Simulation summary

| Formula | Space group | Functional | Result |
|---|---|---|---|
| Sc3CoIr2Sn3 | #189 | r2SCAN | average QTAIM atomic volume of Sc 10.6 Å^3; average QTAIM atomic volume of Co 15.7 Å^3; average QTAIM atomic volume of Ir 25.6 Å^3; average QTAIM atomic volume of Sn 21.3 Å^3 |
| LaRh3Ge2 | Imma | r2SCAN | average QTAIM atomic volume of La 20.9 Å^3; average QTAIM atomic volume of Rh 18.4 Å^3; average QTAIM atomic volume of Ge 14.2 Å^3 |
| Rb3LiPu2Se6 | C2/m | r2SCAN+rVV10 | average QTAIM atomic volume of Rb 28.5 Å^3; average QTAIM atomic volume of Li 4.4 Å^3; average QTAIM atomic volume of Pu 20.4 Å^3; average QTAIM atomic volume of Se 38.8 Å^3 |
| MgZr3Al | #63 | r2SCAN | average QTAIM atomic volume of Mg 8.2 Å^3; average QTAIM atomic volume of Zr 24.4 Å^3; average QTAIM atomic volume of Al 25.9 Å^3 |
| V2WCr2 | Cmcm | r2SCAN | average QTAIM atomic volume of V 11.1 Å^3; average QTAIM atomic volume of W 18.3 Å^3; average QTAIM atomic volume of Cr 12.6 Å^3 |
| VAsTe4 | C2/m | r2SCAN+rVV10 | average QTAIM atomic volume of V 11.6 Å^3; average QTAIM atomic volume of As 18.9 Å^3; average QTAIM atomic volume of Te 34.6 Å^3 |
| CrB6H16 | P-1 | r2SCAN+rVV10 | average QTAIM atomic volume of Cr 11.9 Å^3; average QTAIM atomic volume of B 4.5 Å^3; average QTAIM atomic volume of H 9.1 Å^3 |
| InGaAl2O6 | #15 | r2SCAN | average QTAIM atomic volume of In 12.5 Å^3; average QTAIM atomic volume of Ga 9.3 Å^3; average QTAIM atomic volume of Al 3.3 Å^3; average QTAIM atomic volume of O 14.6 Å^3 |
| Sr3PdAu2 | #65 | r2SCAN | average QTAIM atomic volume of Sr 19.3 Å^3; average QTAIM atomic volume of Pd 33.2 Å^3; average QTAIM atomic volume of Au 35.0 Å^3 |
| Zn2Mn(AsO4)2 | #2 | r2SCAN+U | average QTAIM atomic volume of Zn 9.9 Å^3; average QTAIM atomic volume of Mn 12.0 Å^3; average QTAIM atomic volume of As 7.4 Å^3; average QTAIM atomic volume of O 14.3 Å^3 |
| SrPdIn | #62 | r2SCAN | average QTAIM atomic volume of Sr 19.7 Å^3; average QTAIM atomic volume of Pd 28.7 Å^3; average QTAIM atomic volume of In 26.4 Å^3 |
| MgIn8 | #139 | r2SCAN | average QTAIM atomic volume of Mg 9.1 Å^3; average QTAIM atomic volume of In 27.4 Å^3 |
| ErFe6Ge6 | #191 | r2SCAN | average QTAIM atomic volume of Er 14.3 Å^3; average QTAIM atomic volume of Fe 11.7 Å^3; average QTAIM atomic volume of Ge 16.6 Å^3 |
| LaRhSe | P3m1 | r2SCAN | average QTAIM atomic volume of La 20.8 Å^3; average QTAIM atomic volume of Rh 21.5 Å^3; average QTAIM atomic volume of Se 22.4 Å^3 |
| La2GaSn | P21/m | r2SCAN | average QTAIM atomic volume of La 27.1 Å^3; average QTAIM atomic volume of Ga 30.1 Å^3; average QTAIM atomic volume of Sn 36.9 Å^3 |
| NaCr3O8 | #12 | r2SCAN+U | average QTAIM atomic volume of Na 8.7 Å^3; average QTAIM atomic volume of Cr 7.3 Å^3; average QTAIM atomic volume of O 15.7 Å^3 |